Formula & Space group & System & Method & Result \\
\hline
Cd5Mg2STe6 & #8 & Se atom occupying a Te lattice site (site 5 of 6), 1 of 12 replaced & r2SCAN & unit-cell parameter a 32.35 angstrom; unit-cell parameter b 4.530 angstrom; c 6.364 angstrom; mean distance between the dopant and its 4 nearest neighbours 2.665 angstrom; relative variation of the volume per atom -1.503 % \\
InRbCs2I4 & #10 & S atom occupying an I lattice site (next to 3 Cs, 1 In and 2 Rb), 1 of 16 replaced & HSE06 & unit-cell parameter a 9.302 angstrom; unit-cell parameter b 5.314 angstrom; c 9.106 angstrom; mean distance between the dopant and its 6 nearest neighbours 3.424 angstrom; relative variation of the volume per atom -0.781 % \\
beta-InSe & P63/mmc & Si substituting for In, 1 in 16 & r²SCAN+D3(BJ) & unit-cell parameter a 4.018 angstrom; c 16.85 angstrom; mean distance between the dopant and its 4 nearest neighbours 2.426 angstrom; relative variation of the volume per atom -1.242 % \\
Zn6ZrY & #187 & - & r2SCAN & unit-cell parameter a 6.022 angstrom; c 4.344 angstrom; crystallographic density Dx 6.968 g/cm³; average nearest-neighbor distance ⟨dNN⟩ 2.739 angstrom; Zr–neighbour distance averaged over the 12 closest atoms 2.934 angstrom \\